Simulation summary

* La2PdSi3 [P6/mmm], As substituting for Si, 1 in 12: DFT (r2SCAN) density of states within about 0.4 eV of the Fermi level 0.389 states/eV per atom
* ZrTa2N [P4/nmm, No. 129]: SG4 density of states within about 0.4 eV of the Fermi level 0.639 states/eV per atom
* CaCu2Zn9 [P6/mmm, No. 191], In dopant on a Zn site (8-fold site), substituted fraction x = 1/27: r2SCAN-L density of states within about 0.4 eV of the Fermi level 0.250 states/eV per atom
* Hf4InTe8 [R-3m], neutral In interstitial, 26-atom cell: hybrid DFT (HSE06) density of states within about 0.4 eV of the Fermi level 0.343 states/eV per atom
* Ti4SnC2P [P-6m2], Ta substituting for Ti (site 2 of 2), 1 in 16: r2SCAN+SOC density of states within about 0.4 eV of the Fermi level 0.345 states/eV per atom
* V2MoNi [P4/mmm, No. 123]: HSE12 (remark: doubtful: the cells may be in different spin or electronic states, so their differences needn't come from the stated change) density of states within about 0.4 eV of the Fermi level 0.592 states/eV per atom
* SrAu3Sn3 [Pmmn, No. 59], neutral Au vacancy (6-fold site), supercell size: 28 atoms: DFT (PBEsol) density of states within about 0.4 eV of the Fermi level 0.348 states/eV per atom
* Zr2Ti3VC6 [P4/mmm, No. 123], Nb dopant on a Ti site (site 2 of 2), substituted fraction x = 1/12: DFT (r2SCAN) density of states within about 0.4 eV of the Fermi level 0.271 states/eV per atom
* Mg3Y3Au2Al [P31m, No. 157], Pb dopant on a Mg site, substituted fraction x = 1/9: DFT (r2SCAN) density of states within about 0.4 eV of the Fermi level 0.482 states/eV per atom
* Zr4C3O [Cmmm], F substituting for O, 1 in 4: DFT (PBEsol) density of states within about 0.4 eV of the Fermi level 0.260 states/eV per atom
* Gd3S4 [I-43d]: DFT (PBEsol) density of states within about 0.4 eV of the Fermi level 1.985 states/eV per atom, spin polarisation near the Fermi level -86.15 %, largest spin moment on one atom 6.729 μB
* RuNi4Si10 [R-3m, No. 166]: OFR2 density of states within about 0.4 eV of the Fermi level 0.267 states/eV per atom
* TiTaW2 [P-3m1, No. 164], neutral W vacancy (next to 4 Ta, 3 Ti and 1 W), supercell size: 36 atoms: r2SCAN+SOC density of states within about 0.4 eV of the Fermi level 1.024 states/eV per atom
* Mg3AuN [Pm-3m]: DFT (PBEsol) density of states within about 0.4 eV of the Fermi level 0.311 states/eV per atom
* CoPt3 [Pm-3m], Mg substituting for Pt, 1 in 24: DFT (PBEsol) density of states within about 0.4 eV of the Fermi level 1.270 states/eV per atom, spin polarisation near the Fermi level -46.22 %, largest spin moment on one atom 1.885 μB
* Pt2Se3Te [P3m1, No. 156]: rVV10 density of states within about 0.4 eV of the Fermi level 0.345 states/eV per atom